Calculated properties

With r²SCAN, we obtain for ScAl2CON in R-3m (at 600 K) a lattice thermal conductivity (a) of 15 W/(m K), a lattice thermal conductivity (b) of 15 W/(m K) and a lattice thermal conductivity (c) of 9.6 W/(m K).
Calculations on rhombohedral Re<sub>2</sub>CoBa<sub>4</sub>O<sub>12</sub> in R-3m (temp. 600 K) with r²SCAN+U yield a lattice thermal conductivity of 1.8 W/(m K), an isotopically pure lattice thermal conductivity of 1.8 W/(m K), a lattice thermal conductivity in 100 nm grains of 1.6 W/(m K), a lattice thermal diffusivity of 0.64 mm²/s, an isochoric heat capacity of 2.81 MJ/(m³ K) and a heat capacity weighted anharmonic linewidth percent of frequency of 4.9.
Calculations on AgGa2AsSe2 in I-4m2 (at 300 K) with r²SCAN+rVV10 yield a lattice thermal conductivity of 1.7 W/(m K), an isotopically pure lattice thermal conductivity of 1.8 W/(m K), a lattice thermal conductivity in 100 nm grains of 1.4 W/(m K), a lattice thermal diffusivity of 1.1 mm²/s, an isochoric heat capacity of 1.64 MJ/(m³ K) and a heat capacity weighted anharmonic linewidth percent of frequency of 3.9.
With r²SCAN, we obtain for monoclinic Y<sub>7</sub>LaO<sub>12</sub> in C2/c (temp. 300 K) a lattice thermal conductivity of 7.9 W/(m K), an isotopically pure lattice thermal conductivity of 7.9 W/(m K), a lattice thermal conductivity in 100 nm grains of 4.3 W/(m K), a lattice thermal diffusivity of 3.6 mm²/s, an isochoric heat capacity of 2.21 MJ/(m³ K) and a heat capacity weighted anharmonic linewidth percent of frequency of 1.5.
Calculations on BaCa4Se5 in C2/m (at 300 K) with r²SCAN+rVV10 yield a lattice thermal conductivity (a) of 4.0 W/(m K), a lattice thermal conductivity (b) of 5.4 W/(m K) and a lattice thermal conductivity (c) of 3.9 W/(m K).
With r²SCAN+U, we obtain for triclinic MgMn<sub>2</sub>P<sub>2</sub>O<sub>8</sub> in P-1 (temp. 300 K) a lattice thermal conductivity (a) of 4.5 W/(m K), a lattice thermal conductivity (b) of 4.6 W/(m K) and a lattice thermal conductivity (c) of 3.7 W/(m K).
Calculations on tetragonal ScYO<sub>2</sub>S in P4mm (temp. 600 K) with r²SCAN yield a lattice thermal conductivity of 6.7 W/(m K), an isotopically pure lattice thermal conductivity of 6.7 W/(m K), a lattice thermal conductivity in 100 nm grains of 4.9 W/(m K), a lattice thermal diffusivity of 2.9 mm²/s, an isochoric heat capacity of 2.30 MJ/(m³ K) and a heat capacity weighted anharmonic linewidth percent of frequency of 3.1.
Calculations on MgInCrO4 in P4122 (at 300 K) with r²SCAN+U yield a lattice thermal conductivity (a) of 22 W/(m K), a lattice thermal conductivity (b) of 22 W/(m K) and a lattice thermal conductivity (c) of 24 W/(m K).
With r²SCAN+U, we obtain for orthorhombic V<sub>3</sub>O<sub>2</sub>F<sub>5</sub> in Immm (temp. 600 K) a lattice thermal conductivity of 4.4 W/(m K), an isotopically pure lattice thermal conductivity of 4.4 W/(m K), a lattice thermal conductivity in 100 nm grains of 3.2 W/(m K), a lattice thermal diffusivity of 1.8 mm²/s, an isochoric heat capacity of 2.46 MJ/(m³ K) and a heat capacity weighted anharmonic linewidth percent of frequency of 4.4.
Calculations on triclinic Ga<sub>2</sub>ZnTe<sub>2</sub>Se<sub>2</sub> in P1 (temp. 300 K) with r²SCAN+rVV10 yield a lattice thermal conductivity of 6.7 W/(m K), an isotopically pure lattice thermal conductivity of 6.9 W/(m K), a lattice thermal conductivity in 100 nm grains of 3.4 W/(m K), a lattice thermal diffusivity of 4.6 mm²/s, an isochoric heat capacity of 1.47 MJ/(m³ K) and a heat capacity weighted anharmonic linewidth percent of frequency of 0.83.
With r²SCAN+rVV10, we obtain for tetragonal SnMg<sub>2</sub>SiAs<sub>4</sub> in I-4 (temp. 300 K) a lattice thermal conductivity (a) of 13 W/(m K), a lattice thermal conductivity (b) of 13 W/(m K) and a lattice thermal conductivity (c) of 13 W/(m K).
Calculations on tetragonal Be<sub>2</sub>Na<sub>4</sub>K<sub>2</sub>O<sub>5</sub> in P4<sub>2</sub>/mnm (temp. 600 K) with r²SCAN yield a lattice thermal conductivity of 1.8 W/(m K), an isotopically pure lattice thermal conductivity of 1.8 W/(m K), a lattice thermal conductivity in 100 nm grains of 1.7 W/(m K), a lattice thermal diffusivity of 0.64 mm²/s, an isochoric heat capacity of 2.85 MJ/(m³ K) and a heat capacity weighted anharmonic linewidth percent of frequency of 7.8.